Calculated properties

[r²SCAN with HSE06 band edges] cubic cadmium sulfide (space group F-43m, #216), substitutional Co on the Cd site (Co_Cd), with the pure elements as reservoirs (remark: not checked against measurements): E_form (E_F at midgap) = 0.81 eV, preferred defect charge q with the electron chemical potential at mid-gap = 0.00 e
[HSE06] alpha-niobium dioxide (space group I4_1/a, #88), substitutional H on the O site (H_O), on the 16f site with 3 Nb neighbours at a mean 2.04 Å, with the pure elements as reservoirs (remark: a lower state may be missing; not checked against measurements): E_form (E_F at midgap) = 4.40 eV, preferred defect charge q with the electron chemical potential at mid-gap = 1 e, E_f(q = +1, E_F = E_VBM) = 3.65 eV, E_f(q = -1, E_F = E_VBM) = 6.10 eV
[HSE06] zinc-blende GeSi (space group F-43m), Mn on Si's site, with the pure elements as reservoirs (remark: a hybrid suits this metal reservoir poorly; not checked against measurements): E_form (E_F at midgap) = 1.27 eV, preferred defect charge q with the electron chemical potential at mid-gap = -1 e, E_f(q = 0, E_F = E_VBM) = 1.36 eV, E_f(q = -1, E_F = E_VBM) = 1.82 eV, E_f(q = -2, E_F = E_VBM) = 2.65 eV
[HSE06] 4H-silicon carbide, substitutional Be on the C site (Be_C), on the 2a site with 4 Si neighbours at a mean 1.89 Å, with the pure elements as reservoirs (remark: not checked against measurements): E_form (E_F at midgap) = 5.83 eV, preferred defect charge q with the electron chemical potential at mid-gap = 0.00 e, E_f(q = +4, E_F = E_VBM) = 1.99 eV, E_f(q = +3, E_F = E_VBM) = 2.74 eV, E_f(q = +2, E_F = E_VBM) = 3.60 eV, E_f(q = 0, E_F = E_VBM) = 5.83 eV
[rev-vdW-DF2 with HSE06 band edges] Pb2ZrTiO6 (space group R3m), Ta on Ti's site, with the pure elements as reservoirs (remark: not checked against measurements): E_form (E_F at midgap) = -0.20 eV, preferred defect charge q with the electron chemical potential at mid-gap = 1 e
[rev-vdW-DF2 with HSE06 band edges] ferroelectric lithium niobate, H at an interstitial site (H_i), with the pure elements as reservoirs (remark: a lower state may be missing; not checked against measurements): E_form (E_F at midgap) = -0.72 eV, preferred defect charge q with the electron chemical potential at mid-gap = 1 e
[rev-vdW-DF2 with HSE06 band edges] monoclinic Al7BN8 (space group Cm, #8), substitutional Zn on the Al site (Zn_Al), an ordered alloy, on the 4b site with 4 N neighbours at a mean 1.90 Å, with the pure elements as reservoirs (remark: not checked against measurements): E_form (E_F at midgap) = 3.10 eV, preferred defect charge q with the electron chemical potential at mid-gap = -1 e
[r²SCAN with HSE06 band edges] cubic SrTiO3 (space group Pm-3m), interstitial Ni, with the pure elements as reservoirs (remark: a lower state may be missing; not checked against measurements): E_form (E_F at midgap) = 1.22 eV, preferred defect charge q with the electron chemical potential at mid-gap = 2 e
[r²SCAN with HSE06 band edges] wurtzite BeO (space group P63mc), As on Be's site, with the pure elements as reservoirs (remark: not checked against measurements): E_form (E_F at midgap) = 10.19 eV, preferred defect charge q with the electron chemical potential at mid-gap = 1 e
[rev-vdW-DF2 with HSE06 band edges] 2H-tungsten diselenide, Mn at an interstitial site (Mn_i), with the pure elements as reservoirs (remark: a lower state may be missing; not checked against measurements): E_form (E_F at midgap) = 2.47 eV, preferred defect charge q with the electron chemical potential at mid-gap = 1 e
[rev-vdW-DF2 with HSE06 band edges] CuAu-I Ga0.5Al0.5As, substitutional Be on the Ga site (Be_Ga), an ordered alloy, with the pure elements as reservoirs (remark: not checked against measurements): E_form (E_F at midgap) = 0.14 eV, preferred defect charge q with the electron chemical potential at mid-gap = -1 e
[r²SCAN with HSE06 band edges] orthorhombic ordered Hf0.5Zr0.5O2 (space group Cmmm, #65), substitutional Pb on the Hf site (Pb_Hf), with the pure elements as reservoirs (remark: not checked against measurements): E_form (E_F at midgap) = 8.65 eV, preferred defect charge q with the electron chemical potential at mid-gap = 0.00 e
[HSE06] tetragonal ordered Ge0.25Si0.75 (space group P-4m2, #115), Mg at an interstitial site (Mg_i), an ordered alloy, with the pure elements as reservoirs (remark: a lower state may be missing; not checked against measurements): E_form (E_F at midgap) = 1.84 eV, preferred defect charge q with the electron chemical potential at mid-gap = 2 e, E_f(q = +2, E_F = E_VBM) = 0.92 eV, E_f(q = +1, E_F = E_VBM) = 1.65 eV
[HSE06] gallium arsenide (GaAs), Mn at an interstitial site (Mn_i), with the pure elements as reservoirs (remark: a lower state may be missing; a hybrid suits this metal reservoir poorly; not checked against measurements): E_form (E_F at midgap) = 1.05 eV, preferred defect charge q with the electron chemical potential at mid-gap = 2 e, E_f(q = +2, E_F = E_VBM) = -0.30 eV, E_f(q = +1, E_F = E_VBM) = 0.85 eV
[rev-vdW-DF2 with HSE06 band edges] tetragonal zirconia, Ag at an interstitial site (Ag_i), with the pure elements as reservoirs (remark: a lower state may be missing; not checked against measurements): E_form (E_F at midgap) = 4.78 eV, preferred defect charge q with the electron chemical potential at mid-gap = 1 e
[rev-vdW-DF2 with HSE06 band edges] zinc oxide (ZnO), C at an interstitial site (C_i), with the pure elements as reservoirs (remark: a lower state may be missing; not checked against measurements): E_form (E_F at midgap) = 3.33 eV, preferred defect charge q with the electron chemical potential at mid-gap = 2 e
[r²SCAN with HSE06 band edges] monoclinic HfO2 (space group P21/c), Ce on Hf's site, with the pure elements as reservoirs (remark: not checked against measurements): E_form (E_F at midgap) = 1.19 eV, preferred defect charge q with the electron chemical potential at mid-gap = 0.00 e
[HSE06] alpha-silicon nitride, substitutional S on the N site (S_N), on the 6c site with 3 Si neighbours at a mean 1.73 Å, with the pure elements as reservoirs (remark: not checked against measurements): E_form (E_F at midgap) = 4.00 eV, preferred defect charge q with the electron chemical potential at mid-gap = 1 e, E_f(q = +1, E_F = E_VBM) = 0.94 eV, E_f(q = -1, E_F = E_VBM) = 9.32 eV, E_f(q = -3, E_F = E_VBM) = 19.65 eV
[rev-vdW-DF2 with HSE06 band edges] zinc-blende InAs (space group F-43m), interstitial B, with the pure elements as reservoirs (remark: a lower state may be missing; not checked against measurements): E_form (E_F at midgap) = 3.20 eV, preferred defect charge q with the electron chemical potential at mid-gap = 1 e
[HSE06] monoclinic ordered Sc0.125Al0.875N (space group Cm, #8), substitutional Hf on the Sc site (Hf_Sc), an ordered alloy, with the pure elements as reservoirs (remark: a hybrid suits this metal reservoir poorly; not checked against measurements): E_form (E_F at midgap) = 0.32 eV, preferred defect charge q with the electron chemical potential at mid-gap = 1 e, E_f(q = +1, E_F = E_VBM) = -2.36 eV, E_f(q = 0, E_F = E_VBM) = 2.54 eV
[rev-vdW-DF2 with HSE06 band edges] Zn2SnO4 (space group P4122), Bi on Zn's site, on the 4c site with 4 O neighbours at a mean 1.99 Å, with the pure elements as reservoirs (remark: not checked against measurements): E_form (E_F at midgap) = 1.01 eV, preferred defect charge q with the electron chemical potential at mid-gap = 1 e
[r²SCAN with HSE06 band edges] cubic boron arsenide (space group F-43m, #216), substitutional W on the B site (W_B), with the pure elements as reservoirs (remark: not checked against measurements): E_form (E_F at midgap) = 5.62 eV, preferred defect charge q with the electron chemical potential at mid-gap = 0.00 e
[r²SCAN with HSE06 band edges] corundum-type gallium oxide, substitutional Hf on the Ga site (Hf_Ga), with the pure elements as reservoirs (remark: not checked against measurements): E_form (E_F at midgap) = -4.82 eV, preferred defect charge q with the electron chemical potential at mid-gap = 1 e
[r²SCAN with HSE06 band edges] hafnon (hafnium silicate), substitutional Ti on the Hf site (Ti_Hf), with the pure elements as reservoirs (remark: not checked against measurements): E_form (E_F at midgap) = 2.64 eV, preferred defect charge q with the electron chemical potential at mid-gap = 0.00 e